Computed values

formula	space group	case	functional	remark	result
orthorhombic ditungsten carbide (010)/chalcopyrite CaGeN2(100)	-	-	r²SCAN+rVV10	-	minimum distance across the interface d_min 1.44 angstrom; interface dipole potential 1.24 eV
tetragonal calcium peroxide (001) covered by cubic Cu3VS4(100)	-	-	r²SCAN+rVV10 with HSE06 band edges	-	barrier height for holes going from Cu3VS4 to CaO2 1.71 eV; barrier height for electrons going from CaO2 to Cu3VS4 -1.40 eV
Fe8Co2Ga	C2/m	(11-1) surface	r2SCAN	-	γ_surf 2.53 J/m²
P42/mnm MgF2(100) on P212121 KAs(001)	-	-	r²SCAN+rVV10 with HSE06 band edges	-	barrier height for holes going from MgF2 to KAs -8.12 eV; barrier height for electrons going from KAs to MgF2 0.170 eV
tetragonal BaNb7O9(001)/bcc tantalum(100)	-	-	r²SCAN+rVV10	-	work of separation W_sep 2.28 J/m²; minimum distance across the interface d_min 2.16 angstrom; contact potential difference Φ(BaNb7O9) − Φ(Ta) -0.951 eV
hexagonal tungsten diselenide (0001) covered by rhombohedral Ba2NF(10-14)	-	-	r²SCAN+rVV10 with HSE06 band edges	-	barrier height for holes going from Ba2NF to WSe2 0.569 eV; barrier height for electrons going from WSe2 to Ba2NF 0.992 eV
fcc gold(111)/hexagonal lithium phosphide (10-10)	-	-	r²SCAN+rVV10	this method failed a lab check: work of separation	work of separation W_sep 1.13 J/m²
rock-salt cadmium oxide (100)/hexagonal boron nitride (0001)	-	-	r²SCAN+rVV10	-	work of separation W_sep 0.475 J/m²; minimum distance across the interface d_min 1.56 angstrom; interface dipole potential -0.586 eV